formula; symmetry; theory; result
In₂Ag₄CaBa; R3̄m; r2SCAN; "interband ε2 (0.5 eV) 80; interband ε2 (0.75 eV) 35; interband ε2 (1 eV) 17; interband ε2 (1.25 eV) 15; interband ε2 (1.5 eV) 13; interband ε2 (2 eV) 7.1"
Ta₄C₂AsP; P6̄m2; r2SCAN; "interband ε2 (0.5 eV) 19; interband ε2 (0.75 eV) 25; interband ε2 (1 eV) 41; interband ε2 (1.25 eV) 34; interband ε2 (1.5 eV) 23; interband ε2 (2 eV) 20"
Ru₂LaAsN; Cmcm; r2SCAN; "interband ε2 (3 eV) 15; interband ε2 (5 eV) 7.5"
Y₆CS₅; C2/m; r2SCAN; "interband ε2 (3 eV) 3.5; interband ε2 (5 eV) 4.4"
AgPtRh; P4/nmm; r2SCAN; "interband ε2 (3 eV) 14; interband ε2 (5 eV) 3.8"
SrCaGe2; Pmc21; r2SCAN; "interband ε2 (3 eV) 10; interband ε2 (5 eV) 6.6"
Rh₄Sb; I4/m; r2SCAN; "interband ε2 (3 eV) 14; interband ε2 (5 eV) 6.9"
Ag₃FeTi₈; P4/mmm; r2SCAN; "interband ε2 (3 eV) 15; interband ε2 (5 eV) 6.8"
PtNa₃H₄; Cmcm; r2SCAN; "interband ε2 (0.5 eV) 5.8; interband ε2 (0.75 eV) 2.9; interband ε2 (1 eV) 1.7; interband ε2 (1.25 eV) 1.5; interband ε2 (1.5 eV) 1.8; interband ε2 (2 eV) 1.1"
Sc₄Sb₂O; I4/mmm; r2SCAN; "interband ε2 (0.5 eV) 55; interband ε2 (0.75 eV) 41; interband ε2 (1 eV) 19; interband ε2 (1.25 eV) 15; interband ε2 (1.5 eV) 12; interband ε2 (2 eV) 6.8"
NbPd6Au2; P42/mnm; r2SCAN; "interband ε2 (0.5 eV) 52; interband ε2 (0.75 eV) 42; interband ε2 (1 eV) 44; interband ε2 (1.25 eV) 39; interband ε2 (1.5 eV) 37; interband ε2 (2 eV) 33"
SnSc₃N; Pm3̄m; r2SCAN; "interband ε2 (3 eV) 10; interband ε2 (5 eV) 8.5"